DFT results

Crystal	Space group	System	Theory	Result
PdNiCu	I4mm	(110) surface plane, 5.6 Å thick film	DFT (PBEsol)	DOS near E<sub>F</sub> (about ±0.2 eV) 1.557 states/eV per atom; spin polarization around the Fermi energy -71.96 %; maximum atom-resolved spin moment 0.704 μ_B
LaLu2TaO7	Cmcm	Nb substituting for Ta, 1 in 4	DFT (r2SCAN)	energy of substitution 0.79 eV
Nb<sub>9</sub>Bi<sub>2</sub>S<sub>16</sub>	C2/m	two widely spaced dopants	rMS-RPBEl	DOS near E<sub>F</sub> (about ±0.4 eV) 0.485 states/eV per atom
Cr2AlC	R3m	(11-20) surface, 7.0 Å film	HISS	DOS near E<sub>F</sub> (about ±0.2 eV) 0.144 states/eV per atom; spin polarization around the Fermi energy -7.19 %; maximum atom-resolved spin moment 2.794 μ_B